Computed values

gas-phase reaction MoOF4 + Si(OSiH3)3 → MoF4 + Si(O)(OSiH3)3, second reactant: a molecular model of an E′ centre, which is a threefold Si with an unpaired electron; surface modeled: silica by ωB97X-D3(BJ) => distance between the Mo and O atoms of the reacting bond in the first reactant 1.63 Å, Mo–O Mayer bond order in the first reactant (reacting bond) 2.07, Hirshfeld charge q_Mo in reactant 1 1.13 e
second transition state of Mo-O bond breaking during aqueous etching of MoO3 with HF (modeled by the MoO2(OH)-OMoO2OH cluster), 6 further explicit waters, etchant at 1 mol/L, a path on which the metal first binds the new group; at this point: H transfer by B3LYP-D4/C-PCM => length of the Mo–O bond to the leaving group 2.428 Å, imaginary frequency (absolute value) 169 cm^-1
gas-phase protolysis MoHCp(CO)3 + HCOOH → MoH(HCOO)(CO)3 + CpH by ωB97X-V => r(Mo–O) for the bond formed in the first product 2.19 Å, Mayer's bond order for the new molybdenum-oxygen bond in the first-listed product 0.83, Mo Hirshfeld charge (first product) 0.47 e
gas-phase protolysis Mo((CH3)3CN)2Cl2 + CH3OH → Mo((CH3)3CN)2(CH3O)Cl + HCl by ωB97X-D3(BJ) => r(Mo–O) for the bond formed in the first product 1.88 Å, Mayer's bond order for the new molybdenum-oxygen bond in the first-listed product 0.88, Mo Hirshfeld charge (first product) 0.76 e, newly formed H–Cl bond distance in product 2 1.28 Å, Mayer bond index for the H-Cl bond formed in the second product 0.99